First-principles data

* tetragonal Na3PS4 (P-421c): diffusion Monte Carlo on cohesion (with LDA's fixed nodes, against r2SCAN+rVV10) cohesive energy correction ΔE_coh from diffusion quantum Monte Carlo -0.11 eV/atom
* NaAlS2 (sodium aluminum sulfide) (#122): diffusion Monte Carlo on cohesion (with LDA's fixed nodes, against r2SCAN+rVV10) cohesive energy correction ΔE_coh from diffusion quantum Monte Carlo -0.08 eV/atom
* rosiaite-type CaSb2O6: diffusion Monte Carlo on cohesion (with LDA's fixed nodes, against r2SCAN) cohesive energy correction ΔE_coh from diffusion quantum Monte Carlo 0.10 eV/atom
* LiBeAsO4 (#82): diffusion Monte Carlo on cohesion (with LDA's fixed nodes, against r2SCAN) cohesive energy correction ΔE_coh from diffusion quantum Monte Carlo 0.03 eV/atom